crystal & symmetry & case & theory & remark & result \\
\hline
CdZn3Si4As8 & P-4 & light: 638, lifetime: 1, gap: HSE06, bands: semilocal & a photovoltaic cell's simulation (drift-diffusion, with HSE06's gap and AMSET on r²SCAN's bands) & - & η$_{PV}$ (638 nm laser illumination) 52.6 %; open-circuit voltage (V$_{OC}$) at a laser wavelength of 638 nm 1.27 V; short-circuit current per unit incident power under 638 nm laser illumination 506 mA/W; fill factor under 638 nm laser illumination 82 % \\
SbAs$_{3}$Te$_{6}$ & P2$_{1}$/m, monoclinic & - & a photovoltaic cell's simulation (drift-diffusion, with HSE06's gap and AMSET on r²SCAN's bands) & - & η$_{PV}$ (638 nm laser illumination) 7.1 %; fill factor under 638 nm laser illumination 58 %; short-circuit current per unit incident power under 638 nm laser illumination 515 mA/W; open-circuit voltage (V$_{OC}$) at a laser wavelength of 638 nm 0.24 V \\
Cu$_{4}$In$_{2}$GaAlS$_{8}$ & P-4, tetragonal & light: 638, lifetime: 1, gap: HSE06, bands: semilocal & a photovoltaic cell's simulation (drift-diffusion, with HSE06's gap and AMSET on r²SCAN's bands) & - & η$_{PV}$ (638 nm laser illumination) 53.7 %; open-circuit voltage (V$_{OC}$) at a laser wavelength of 638 nm 1.37 V; short-circuit current per unit incident power under 638 nm laser illumination 493 mA/W; fill factor under 638 nm laser illumination 79 % \\
LiHg2InS4 & I-42m & light: 638, lifetime: 1, gap: HSE06, bands: semilocal & a photovoltaic cell's simulation (drift-diffusion, with HSE06's gap and AMSET on r²SCAN's bands) & - & η$_{PV}$ (638 nm laser illumination) 48.7 %; open-circuit voltage (V$_{OC}$) at a laser wavelength of 638 nm 1.35 V; short-circuit current per unit incident power under 638 nm laser illumination 441 mA/W; fill factor under 638 nm laser illumination 82 % \\
ZnGaAlAs2Se & P3m1 & - & a photovoltaic cell's simulation (drift-diffusion, with HSE06's gap and AMSET on r²SCAN's bands) & - & η$_{PV}$ (638 nm laser illumination) 51.5 %; fill factor under 638 nm laser illumination 84 %; short-circuit current per unit incident power under 638 nm laser illumination 506 mA/W; open-circuit voltage (V$_{OC}$) at a laser wavelength of 638 nm 1.21 V \\
ordered Hg$_{0.5}$Zn$_{0.5}$S & Pna2$_{1}$, orthorhombic & light: 638, lifetime: 1, gap: HSE06, bands: semilocal, electron mobility: 549, hole mobility: 25 & a photovoltaic cell's simulation (drift-diffusion from r²SCAN+rVV10 and HSE06, with an input set by hand) & with an input set by hand & η$_{PV}$ (638 nm laser illumination) 53.6 %; open-circuit voltage (V$_{OC}$) at a laser wavelength of 638 nm 1.33 V; short-circuit current per unit incident power under 638 nm laser illumination 476 mA/W; fill factor under 638 nm laser illumination 85 % \\
KMgZnSbTe & Pnma, orthorhombic & light: 638, lifetime: 1, gap: HSE06, bands: semilocal, shift: 0.62 & a photovoltaic cell's simulation (drift-diffusion from r²SCAN and HSE06, with an input set by hand) & with an input set by hand & η$_{PV}$ (638 nm laser illumination) 3.0 %; open-circuit voltage (V$_{OC}$) at a laser wavelength of 638 nm 1.07 V; short-circuit current per unit incident power under 638 nm laser illumination 61 mA/W; fill factor under 638 nm laser illumination 46 % \\